DFT results

HSE06 on r2SCAN+rVV10 geometries run on vacancy-compensated Sr-doped Pca2₁ HfO₂, Sr on 3.12% of cation sites and vacancies on 1.56% of O sites, (001) layer under equibiaxial strain of -2%, one Hf₃₁SrO₆₃ special quasi-random cell, domain-wall-free switching with interchange of spacer and polar sublayers finished: calculated band gap (at the transition state) = 5.59 eV
r2SCAN-D4/SMD//B3LYP-D4 with no outer waters run on aqueous complexation of [Ca(H₂O)₉]²⁺ by NH₃ yielding [Ca(NH₃)(H₂O)₇]²⁺ + 2 H₂O (remark: the same calculation in ωB97M-V/SMD missed its lab check; the method's mean absolute error on like measurements is 8.8 log units) finished: log10 of the binding constant at 25 °C = 3.8
HSE06//r2SCAN+rVV10 run on aminated m-HfO₂(001) (initially 3.8 μ-NH₂ nm⁻² and 3.8 μ-OH nm⁻²) at an adsorbed HCl coverage of 7.6 nm⁻², surface area of 1.05 nm² per cell (remark: a rebuilt layer, which a real surface needn't reach; the starting surface has a lower form) finished: shift of the vacuum level from the unmodified surface (against the potential deep in the slab) = 0.52 eV
r2SCAN+rVV10 run on AlN(0001)-(2×2):H with N adatoms, neutral Sc atom on Al's site, A = 1.00 nm² per surface cell (remark: this method missed its lab check) finished: segregation energy from the fifth atomic layer to the top atomic layer (a covered site) (negative if favourable) = 0.33 eV, segregation energy from the fifth atomic layer to the top atomic layer (a site that bears an adatom) (negative if favourable) = -1.13 eV, segregation energy from the fifth atomic layer to the third atomic layer (negative if favourable) = -0.95 eV
CCSD(T)//ωB97X-D3(BJ) run on gas-phase ion-pair formation e⁻ + SiMe(OSiH3) → Si(OSiH3)⁺ + CH3⁻ + e⁻ (remark: not checked against measurements) finished: thermochemical threshold energy at 0 K = 9.32 eV
DD-RSH-CAM run on 2H-MoTe₂, Mo-site Si finished: zero phonon line (hole capture at charge -1) = 0.59 eV, relaxation energy (hole capture at charge -1) = 0.09 eV, mean phonon energy (hole capture at charge -1) = 14 meV, lower bound on the Huang Rhys factor (hole capture at charge -1) = 6.5, classical barrier to nonradiative capture (hole capture at charge -1) = 0.66 eV, emission peak if radiative (hole capture at charge -1) = 0.50 eV
PBE0-D3(BJ)//ωB97X-D3(BJ) run on gas-phase ion-pair formation e⁻ + SiEtF → SiEt⁺ + F⁻ + e⁻ (remark: not checked against measurements) finished: thermochemical threshold energy at 0 K = 9.68 eV
RPBE run on regular In–O bond near the interface between amorphous InGaZnO₄ and amorphous Al₂O₃ on top of it, 3.3 Å into the amorphous InGaZnO4 from interface 2, total charge 0, reaction: In-O + H2O → In-OH + H-O (remark: one path at one site in one model; may include a change elsewhere in the stack; not checked against measurements) finished: forward barrier = 0.61 eV
HSE06 run on bixbyite In₂O₃ (Ia3̄), N interstitial, charge +1, spin 1, about C1 symmetry, nucleus: N with 1 O at 1.25 Å and 3 In at 2.25 to 2.42 Å, part of the defect and with the most spin finished: net p spin on the atom (in its PAW sphere) = 0.761 electrons
DD-r2SCAN run on diamond cubic Si (Fd-3m), interstitial Fe next to interstitial H, net spin 2 μB at charge +1 and 3 μB at charge 0, in a metastable form at charge 0 (remark: other motions may carry the capture; one vibration describes it poorly; the carrier changes its orbital on the way; from an extrapolated curve; such barriers missed their lab check, and real ones can be far lower) finished: Marcus capture barrier (hole capture at charge 0) = 0.06 eV
r2SCAN with half a core hole run on amorphous In-Ga-Zn oxide (In:Ga:Zn = 3:1:2), O atom (neighbours Ga at 1.88 Å (which has 3 O), Zn at 1.96 Å (4 O), In at 2.24 Å (5 O), Zn at 2.31 Å (4 O); 2.24 Å from the defect) at an O vacancy (charge 0; the missing O was bonded to 2 In, 1 Ga and 1 Zn; nearest metals Ga at 1.5 Å, In at 1.9 Å, Zn at 2.0 Å, In at 2.6 Å and Ga at 3.0 Å) (remark: such values missed their lab check; a learned potential made the glass) finished: shift of the onset of the O K-edge absorption (relative to the same atom without the defect) = -0.43 eV, shift of the centroid of the O K-edge absorption (relative to the same atom without the defect) = -0.55 eV
HSE06 run on rutile (TiO₂), Ti-site Pt (remark: spin-orbit coupling matters here, and is left out; less sure for a partly filled d or f shell; the host's gap is unsure) finished: transition level above valence band (+2/+1) = 0.44 eV, transition level below conduction band (+2/+1) = 2.96 eV, transition level above valence band (+1/0) = 0.68 eV, transition level below conduction band (+1/0) = 2.73 eV
HSE06+rVV10 on r2SCAN+rVV10 geometries run on isolated Sn atom on suspended single-layer h-BN containing a hexavacancy whose 6 edge atoms are each passivated by one H (remark: the same calculation in r2SCAN+rVV10 missed its lab check) finished: binding energy (at its deepest site, against the free atom, positive if bound) = 0.64 eV, energy relative to the free atom (at the transition state for passing through) = 0.49 eV, energy relative to an adatom on the pristine sheet (at its deepest site) = -0.11 eV, energy relative to an adatom on the pristine sheet (at the transition state for passing through) = 1.02 eV
r2SCAN-D4//ωB97X-D3(BJ) run on polar dissociation of an isolated SiBr₂I₂ molecule to SiBrI₂⁺ and Br⁻ by electron impact (remark: not checked against measurements) finished: thermochemical threshold energy at 0 K = 7.62 eV
r2SCAN run on δ-Ni₅Ga₃, with lattice parameters ordered a < b (remark: not checked against measurements) finished: ballistic conductance per area (across the (001) plane) = 0.590 ×10¹⁵ S/m², ballistic conductance per area (across the (100) plane) = 0.645 ×10¹⁵ S/m², ballistic conductance per area (across the (010) plane) = 0.484 ×10¹⁵ S/m², ballistic conductance per area (across the (110) plane) = 0.570 ×10¹⁵ S/m², ballistic conductance per area (across the (101) plane) = 0.594 ×10¹⁵ S/m², ballistic conductance per area (across the (011) plane) = 0.580 ×10¹⁵ S/m²
HSE06 on r2SCAN geometries run on amorphous oxide with a metal composition of In:Ga:Zn = 1:2:1, O atom (bonded to 1 In and 3 Ga at 1.85 to 2.61 Å), pristine structure from quench run 1 (remark: such values missed their lab check; a learned potential made the glass) finished: quadrupole coupling C_Q of ¹⁷O = 4.52 MHz